First-principles data

compound & space group & theory & remark & energy of mixing from Pb3SSe2 and Sn3SSe2 in the Immm structure [meV/atom] \\
\hline
monoclinic Pb$_3$Sn$_3$S$_2$Se$_4$ & C2, #5 & HSE06 & doubtful: it includes the strain energy of another functional's geometry & 18.46 \\